First-principles data

- AlN (aluminium nitride), pair made of a S dopant on a N site and an Al vacancy (SN–VAl), charge +1, spin 3/2, about Cs symmetry, nucleus: N with 3 Al at 1.88 to 1.90 Å, with the most spin, mean of 3 alike: DD-PBE0 on HSE06 geometries (remark: the ground state is unsure) isotropic part of the nitrogen-14 hyperfine tensor 9.56 MHz, ¹⁴N anisotropic hyperfine constant b (A∥ = a + 2b) 12.4 MHz, C$_Q$(¹⁴N) 5.39 MHz, site spin magnetisation (Voronoi-cell integration) 0.811 electrons
- wurtzite GaN (space group P63mc), Sc on Ga's site next to interstitial N, charge +1, spin 1, about Cs symmetry, nucleus: N with 1 N at 1.26 Å, 1 Ga at 1.93 Å and 1 Sc at 2.12 Å, part of the defect and with the most spin: DD-PBE0 on HSE06 geometries isotropic part of the nitrogen-14 hyperfine tensor 9.88 MHz, ¹⁴N anisotropic hyperfine constant b (A∥ = a + 2b) -11.7 MHz, C$_Q$(¹⁴N) -0.77 MHz, site spin magnetisation (Voronoi-cell integration) 0.844 electrons
- β-trisilicon tetranitride, pair made of a Mg dopant on a Si site and a Si-on-N antisite (MgSi–SiN), charge -2, spin 1/2, on the N site with 3 Si at a mean 1.74 Å, about Cs symmetry, nucleus: N with 3 Si at 1.69 to 1.78 Å, 2.83 Å from the atom with the most spin, mean of 2 alike: DD-PBE0 on HSE06 geometries isotropic part of the nitrogen-14 hyperfine tensor 23.5 MHz, ¹⁴N anisotropic hyperfine constant b (A∥ = a + 2b) 2.85 MHz, C$_Q$(¹⁴N) -2.35 MHz, site spin magnetisation (Voronoi-cell integration) 0.060 electrons
- c-boron nitride, pair made of a Si dopant on a B site and a N vacancy (SiB–VN), charge -1, spin 1/2, about C1 symmetry, nucleus: N with 4 B at 1.55 to 1.58 Å, 1.55 Å from the atom with the most spin: DD-PBE0 on HSE06 geometries isotropic part of the nitrogen-14 hyperfine tensor 10.7 MHz, ¹⁴N anisotropic hyperfine constant b (A∥ = a + 2b) 2.24 MHz, site spin magnetisation (Voronoi-cell integration) 0.036 electrons